Simulation summary

Formula; Space group; Functional; Remark; Mixing enthalpy with respect to R-3m RbRuO3 and R-3m RbFeO3 [meV per atom]
Rb2FeRuO6; R3m, #160; r²SCAN; doubtful: the cell and its end members may not have kept one structure; -59.85